| crystal | symmetry | system | method | result |
|---|---|---|---|---|
| Cs2ScAgF6 | Fm-3m | neutral silver vacancy, 40-atom cell | MS0 | net spin moment of the cell 1 μB; largest spin moment on one atom 0.252 μB |
| LiCaBi | Pnma | - | DFT-r2SCAN | volume 26.0 Å³ per atom |